DFT results

When the (100) facet of SnCuAg2Te4 (I-42m) (film thickness 9.2 Å) is calculated with r2SCAN, the N(E) within ~0.2 eV of E_F is 0.485 states/eV per atom.

When the (101) facet of Ir3Hf2Mg (P4/mmm) (film thickness 9.0 Å) is calculated with MS0, the N(E) within ~0.2 eV of E_F is 0.490 states/eV per atom.

When the (100) facet of Zn5Au2Co (I4/mmm) (film thickness 9.8 Å) is calculated with PBEsol, the N(E) within ~0.2 eV of E_F is 0.375 states/eV per atom.

When a sheet of HgTlF6 (P-1) (1 layer) is calculated with r2SCAN+D3(BJ) (remark: doubtful: the average over energy may be far from the value at the Fermi level itself, and can even change the other way), the N(E) within ~0.2 eV of E_F is 0.563 states/eV per atom.

We ran HSEsol on the (100) facet of MoNb (P4/nmm) (film thickness 6.8 Å) and found that its N(E) within ~0.2 eV of E_F is 0.819 states/eV per atom.

We ran r2SCAN on the (10-11) facet of AgPt2Sc4 (R-3m) (film thickness 3.9 Å) and found that its N(E) within ~0.2 eV of E_F is 0.833 states/eV per atom.

When In5Y4Sr (P4/mmm) is calculated with rev-vdW-DF2, the N(E) within ~0.2 eV of E_F is 0.599 states/eV per atom.

We ran r2SCAN on the (010) facet of MnP-type tungsten phosphide (Pnma) (film thickness 6.5 Å) and found that its N(E) within ~0.2 eV of E_F is 0.515 states/eV per atom.

When the (11-20) facet of AlCu6 (R-3m) (film thickness 5.2 Å) is calculated with r2SCAN+D3(BJ)-ATM, the N(E) within ~0.2 eV of E_F is 0.368 states/eV per atom.

We ran r2SCAN on the (010) facet of FeNb8 (Fmmm) (film thickness 14.5 Å) and found that its N(E) within ~0.2 eV of E_F is 0.931 states/eV per atom.

When the (110) surface of HfZrAg (I4mm) (6.8 Å film) is calculated with PBEsol, the N(E) within ~0.2 eV of E_F is 1.540 states/eV per atom.

We ran r2SCAN+rVV10+SOC on Ru5TaSi4 (P4/mmm) (remark: doubtful) and found that its N(E) within ~0.2 eV of E_F is 0.305 states/eV per atom.

When a thin (010)-oriented layer of AgFeY3 (thickness ≈ 8 Å, indices referred to the ordered cell, Au substituted for the outermost Ag) is calculated with PBEsol, the N(E) within ~0.2 eV of E_F is 1.093 states/eV per atom, the spin polarisation of the electronic states near the Fermi level is -11.16 % and the maximum site-projected spin moment is 0.383 μ_B.

We ran PBEsol on a thin (11-20)-oriented layer of IrLaAs2 (approximately 10 Å thick, indexed in the unit cell of the ordered structure) and found that its N(E) within ~0.2 eV of E_F is 0.505 states/eV per atom.

When the (101) facet of Al2CuNi3 (P4/mmm) (film thickness 8.2 Å) is calculated with HSE06, the N(E) within ~0.2 eV of E_F is 0.317 states/eV per atom.

We ran MS1 on Pt5Cr (P4/mmm) and found that its N(E) within ~0.2 eV of E_F is 1.155 states/eV per atom, its spin polarisation of the electronic states near the Fermi level is 8.58 % and its maximum site-projected spin moment is 1.189 μ_B.